Computed values

Q: What does r²SCAN give for monoclinic NiAu2 (001) in C2/m, #12 (20.1 Å film)?
A: The mean density of states in a window of roughly ±0.2 eV centred on E_F is 0.589 states/eV per atom, the near-E_F spin polarization is -48.58 % and the largest local magnetic moment (spin contribution) is 0.655 Bohr magnetons.

Q: What does PBEsol give for orthorhombic MnPt2Zn8 (010) in Immm, #71 (3.5 Å film) (remark: not the ground state)?
A: The mean density of states in a window of roughly ±0.2 eV centred on E_F is 0.521 states/eV per atom and the largest local magnetic moment (spin contribution) is 4.005 Bohr magnetons.

Q: What does r2SCAN+SOC give for rhombohedral Ti2InN (11-20) in R3m, #160 (7.6 Å film)?
A: The mean density of states in a window of roughly ±0.2 eV centred on E_F is 0.704 states/eV per atom.

Q: What does EV93 give for the (100) surface of Cu5In in Cmmm (5.7 Å film)?
A: The mean density of states in a window of roughly ±0.2 eV centred on E_F is 0.341 states/eV per atom.